Computed values

The (001) face of Mo5 Nb6 W1 [Immm, #71] (13.6 Å thin film) was studied in BEEF-vdW, where its density of states within about 0.2 eV of the Fermi level equals 0.881 states/eV per atom.
The (010) face of Al1 Cu1 [P21/m, #11] (11.9 Å thin film) was studied in MS-PBEl, where its density of states within about 0.2 eV of the Fermi level equals 0.300 states/eV per atom.
The (100) face of Fe2 Ni1 Pd3 [C2/m, #12] (7.9 Å thin film) was studied in HSE (remark: doubtful: it includes the strain energy of another functional's geometry), where its surface energy equals 1.67 J/m².
Within MACE-MPA-0 (machine-learned potential), the (010) face of H3 Na2 Rb1 [Immm, #71] (9.5 Å thin film) is found to have a surface energy of 0.26 J/m².
Within r²SCAN, the (100) face of Cu2 Ge1 Se1 Te2 [Imm2, #44] (8.5 Å thin film) (remark: doubtful) is found to have a density of states within about 0.2 eV of the Fermi level of 0.350 states/eV per atom.
Within r²SCAN, the neutral V_W defect (site 2 of 3) in Al2 C4 Ti3 W3 [P3m1, #156] (48-atom supercell) is found to have a density of states within about 0.4 eV of the Fermi level of 0.397 states/eV per atom.
Fe1 Mn1 Si2 Zr1 [I-4m2, #119] was studied in r2SCAN+rVV10, where its density of states within about 0.4 eV of the Fermi level equals 0.438 states/eV per atom, its spin polarisation near the Fermi level equals 19.16 % and its largest spin moment on one atom equals 2.755 μB.
As measured, undoped Cu2ZnSnSe4 (tetragonal, I-4) has a band gap of 1.0 eV. The As_Sn defect in kesterite Cu2ZnSnSe4 [I-4, #82] (1 out of 5) was studied in sX-LDA, where its calculated widest gap near the Fermi level equals 0.276 eV, its calculated gap between filled and empty levels equals 0.170 eV, its net spin moment of the cell equals 1 μB and its largest spin moment on one atom equals 0.142 μB.
The Pb_Al defect (next to 4 P) in ordered AlP0.75As0.25 [Pmm2, #25] (1 out of 16) was studied in HISS, where its calculated widest gap near the Fermi level equals 1.334 eV, its calculated gap between filled and empty levels equals 0.377 eV, its net spin moment of the cell equals 1 μB and its largest spin moment on one atom equals 0.125 μB.
Within GGA-PBEsol, the Ge_Cd defect in wurtzite CdS (1 out of 18) is found to have a substitution energy of 1.48 eV.
Within PBEsol0, the W_Mg defect in C3 Mg2 [C2/m, #12] (1 out of 16) (remark: doubtful: the moment doesn't fit the electron count, so bands are partly filled on this k-mesh) is found to have a calculated gap between filled and empty levels of 0.000 eV, a net spin moment of the cell of 1.75 μB and a largest spin moment on one atom of 0.860 μB.
S substituting for O in ilmenite CdSnO3 [R-3] (1 in 24) was studied in r²SCAN, where its lattice constant a equals 5.513 Å, its lattice constant c equals 15.20 Å, its mean distance from the doped site to its 3 nearest neighbours equals 2.430 Å and its change in volume per atom equals 2.769 %.
Within optB86b-vdW, BaPdAgZn [R3m] (remark: doubtful: it includes the strain energy of another functional's geometry) is found to have an energy of formation of -0.40 eV per atom.
Within HSE, the neutral Te_i defect in Cu1 K1 Te1 [P63/mmc, #194] (24-atom supercell) is found to have a calculated gap between filled and empty levels of 0.899 eV.
Within GGA-PBEsol, the (100) surface of CaAuInGa [C2/m] (15.6 Å film) is found to have a surface energy of 0.80 J/m².
A neutral H interstitial in CdSn7O8 [Pmm2] (32-atom cell) was studied in r2SCAN-L, where its density of states within about 0.4 eV of the Fermi level equals 0.086 states/eV per atom.